Simulation summary

DFT-r2SCAN gives a neutral As-on-P antisite (next to 3 Al and 1 In) in In5Al3P3As5 (Pm) (32-atom cell, from the pure elements) an E<sub>form</sub> of 0.0 eV.
SevenNet-0 (machine-learned potential) predicts that a neutral tin-site vacancy (V<sub>Sn</sub>) (site 1 of 2) in SnSi<sub>6</sub> (#8) (42-atom host supercell, Sn-rich regime) has an E<sub>form</sub> of 1.3 eV.
PET-OMat-S (machine-learned potential) predicts that a neutral S vacancy (site 5 of 5) in Pt4S5Te3 (Pm) (24-atom cell, from the pure elements) (remark: doubtful: it includes the strain energy of another functional's geometry) has an E<sub>form</sub> of 1.6 eV.
DFT-PBEsol gives neutral interstitial palladium (Pd<sub>i</sub>) in Pd<sub>3</sub>S<sub>8</sub> (#148) (33-atom host supercell, S-rich regime) an E<sub>form</sub> of 0.1 eV.
TM predicts that a neutral gallium-site vacancy (V<sub>Ga</sub>) (site 2 of 3) in Ga<sub>3</sub>Al<sub>3</sub>N<sub>5</sub>P (#6) (24-site supercell, all Δμ = 0 relative to the elemental phases) (remark: doubtful: it includes the strain energy of another functional's geometry) has an E<sub>form</sub> of 2.1 eV.
DFT-HSE06 gives a neutral tantalum-site vacancy (V<sub>Ta</sub>) (site 2 of 2) in ordered Ta<sub>0.625</sub>Nb<sub>0.375</sub>C (#123) (32-site supercell, all Δμ = 0 relative to the elemental phases) (remark: doubtful: it includes the strain energy of another functional's geometry) an E<sub>form</sub> of 4.7 eV.
DFT-PBEsol gives a neutral thallium-site vacancy (V<sub>Tl</sub>) in RbTlS<sub>5</sub> (#8) (28-site supercell, all Δμ = 0 relative to the elemental phases) an E<sub>form</sub> of 1.3 eV.
DFT-r2SCAN predicts that neutral selenium on the tellurium site (Se<sub>Te</sub>) (site 2 of 2) in ordered PtSSe<sub>0.5</sub>Te<sub>0.5</sub> (#8) (36-site supercell, all Δμ = 0 relative to the elemental phases) (remark: doubtful: it includes the strain energy of another functional's geometry) has an E<sub>form</sub> of -0.2 eV.
DFT-PBEsol predicts that a neutral gold-site vacancy (V<sub>Au</sub>) in Sr<sub>2</sub>Ca<sub>2</sub>Au (#12) (30-site supercell, all Δμ = 0 relative to the elemental phases) has an E<sub>form</sub> of 1.9 eV.
LAK predicts that neutral phosphorus on the ruthenium site (P<sub>Ru</sub>) (11-fold site) in YRu<sub>6</sub>P<sub>4</sub> (#187) (33-site supercell, all Δμ = 0 relative to the elemental phases) (remark: doubtful: it includes the strain energy of another functional's geometry) has an E<sub>form</sub> of 2.0 eV.
DFT-HSE06 predicts that a neutral aluminum-site vacancy (V<sub>Al</sub>) (site 3 of 3) in ordered Ga<sub>0.25</sub>Al<sub>0.75</sub>Sb (#9) (32-site supercell, all Δμ = 0 relative to the elemental phases) (remark: doubtful: it includes the strain energy of another functional's geometry) has an E<sub>form</sub> of 3.5 eV.
r2SCAN+rVV10 predicts that a neutral tin-site vacancy (V<sub>Sn</sub>) (site 1 of 2) in TiSn<sub>4</sub>Se<sub>10</sub> (#164) (45-site supercell, all Δμ = 0 relative to the elemental phases) (remark: doubtful: the cell's symmetry or starting geometry may have kept it from a lower structure) has an E<sub>form</sub> of 5.6 eV.
SOGGA gives neutral interstitial gold (Au<sub>i</sub>) in Ti<sub>4</sub>AuSiN<sub>2</sub> (#187) (32-site supercell, all Δμ = 0 relative to the elemental phases) (remark: doubtful: it includes the strain energy of another functional's geometry) an E<sub>form</sub> of 1.4 eV.
WC gives neutral magnesium on the palladium site (Mg<sub>Pd</sub>) (site 2 of 5) in MgTiPd<sub>14</sub> (#123) (32-site supercell, all Δμ = 0 relative to the elemental phases) (remark: doubtful: it includes the strain energy of another functional's geometry) an E<sub>form</sub> of -2.0 eV.
rVV10 predicts that a neutral lanthanum-site vacancy (V<sub>La</sub>) in LaF<sub>2</sub>I (#166) (32-site supercell, all Δμ = 0 relative to the elemental phases) has an E<sub>form</sub> of 9.9 eV.
MACE-MPA-0 (machine-learned potential) gives a neutral scandium-site vacancy (V<sub>Sc</sub>) in ScNiAl (#157) (27-site supercell, all Δμ = 0 relative to the elemental phases) an E<sub>form</sub> of 3.1 eV.